{"compound": "in-plane Ru diffusion at the Rh(111)/TiN(111) coincidence interface (N-terminated TiN)", "system": "16:13 coincidence cell, rotation angle 13.9°, TiN strained by -0.4% and -0.4%", "method": "PBEsol", "remark": "the same calculation in r2SCAN missed its lab check; an idealized interface", "relative energy of substitutional Ru, referenced to the most stable Ru state there [eV]": 0.00, "relative energy of the substitutional Ru–vacancy pair on Rh sites, referenced to the most stable Ru state there [eV]": 0.68}